First-principles data

Task: estimate the ωB97M(2)//PBE0-D3(BJ) result for the gas-phase reaction PHCl2 → PCl2 + H.
Answer: enthalpy of bond dissociation at 298 K 304.3 kJ/mol

Q: What does r2SCAN-D4//PBE0-D3(BJ) give for the gas-phase reaction Ta(NEt)(OEt)3 → Ta(NEt)(OEt)2 + OEt (remark: not checked against measurements)?
A: The enthalpy of bond dissociation at 298 K is 452.2 kJ/mol.